crystal; case; functional; remark; result
H-covered Ge(111) with one adatom bound to each topmost Ge; etch step (*Ge)GeCl3 + HF(g) + H2O(g) → *GeH + GeCl3F(g) + H2O(g) (HF breaking the last Ge-Ge back bond, with H2O as the proton's relay), 1.25 nm² surface cell; transition-state theory on RPBE//r2SCAN+rVV10; r2SCAN+rVV10 missed its lab check on barriers; log10 of the rate constant of crossing the barrier in s⁻¹ (from the adsorbed state, 25 °C) -29.1
α-cristobalite SiO₂(101) surface with a single-silanol density of 4.9 nm⁻²; "reaction O-Ru(C5H5)* + O3 → O-Ru(C5H5O3)* (oxidant's insertion; following O-H* + RuCp2 → O-Ru(C5H5)* + CpH; the grafted Ru is bonded to one O and one OH of the surface), 1.63 nm² surface cell"; transition-state theory on HSE06-D3(BJ)//r2SCAN+rVV10; "not checked against measurements; a barrierless path may exist; a spin crossing wasn't calculated; its electronic state is in doubt; one determinant describes ozone poorly; the surface has already gained unpaired spins"; "log10 of the rate constant of crossing the barrier in s⁻¹ (from the adsorbed state, 100 °C) 1.5; log10 of the rate constant of crossing the barrier in s⁻¹ (from the adsorbed state, 200 °C) 3.9; log10 of the rate constant of crossing the barrier in s⁻¹ (from the adsorbed state, 300 °C) 5.6; log10 of the rate constant of crossing the barrier in s⁻¹ (from the adsorbed state, 400 °C) 6.7"
otherwise clean Si(001)-2×1 under +3.0% in-plane strain; "reaction SiH3* → SiH2* + H* (decomposition of an adsorbed fragment; the group's H moves to a surface Si atom that is two bonds from its site) at the two atoms of one dimer (Si-SiH3 and Si-H), 2.51 nm² surface cell"; transition-state theory on RPBE//r2SCAN+rVV10; "r2SCAN+rVV10 missed its lab check on barriers; a bare dimer is flat rather than buckled in some state; a spin crossing wasn't calculated; on this stretched face a flat dimer may be lower; this method's largest rise lies between other states"; "log10 of the rate constant of crossing the barrier in s⁻¹ (from the start of the path, 400 °C) 6.1; log10 of the rate constant of crossing the barrier in s⁻¹ (from the start of the path, 600 °C) 7.5; log10 of the rate constant of crossing the barrier in s⁻¹ (from the start of the path, 800 °C) 8.4; log10 of the rate constant of crossing the barrier in s⁻¹ (from the start of the path, 1000 °C) 9.0"
Si₃N₄ (amorphous, surface NH₂: 4.3 nm⁻², surface NH: 4.3 nm⁻²); "etch step (*N)SiF3 + HCl(g) → *NH + SiClF3(g) (HCl breaking the last Si-N back bond; once the site has reacted with 2 HF), initial d(Si-F) = 1.57, 1.58, 1.59 Å and d(Si-N) = 1.68 Å at the reacting Si, 1.68 Å bond broken, cell area 1.16 nm²"; transition-state theory on rev-vdW-DF2//r2SCAN+rVV10; "r2SCAN+rVV10 missed its lab check on barriers; a higher saddle may lie on the way; a proton is already shared or passed in the adsorbed state; its edge-sharing tetrahedra may be unusually reactive; one patch of a glass that a learned potential made; one site of one small amorphous model; the reference surface relaxed to a lower form; the surface is metastable, as it has a lower form"; "log10 of the rate constant of crossing the barrier in s⁻¹ (from the adsorbed state, 25 °C) -37.2; log10 of the rate constant of crossing the barrier in s⁻¹ (from the adsorbed state, 250 °C) -15.8; log10 of the rate constant of crossing the barrier in s⁻¹ (from the adsorbed state, 600 °C) -4.2"
hydroxylated α-Al₂O₃(0001) with 15.3 bridging OH per nm²; "reaction O-GaEt2* + H2O → O-GaEt(OH)* + C2H6 (co-reactant's ligand exchange; following O-H* + GaEt3 → O-GaEt2* + C2H6; the grafted Ga is bonded to one O and one OH of the surface), 1.37 nm² supercell"; transition-state theory on HSE06-D3(BJ)//r2SCAN+rVV10; r2SCAN+rVV10 missed its lab check on barriers; "log10 of the rate constant of crossing the barrier in s⁻¹ (from the adsorbed state, 300 °C) 4.2; log10 of the rate constant of crossing the barrier in s⁻¹ (from the adsorbed state, 400 °C) 5.6"